Calculated properties

compound & symmetry & method & average distance d$_{avg}$ from Sc to the 6 nearest atoms [angstrom] \\
\hline
MgScAlO$_4$ & Imma, orthorhombic & DFT (r2SCAN) & 2.085 \\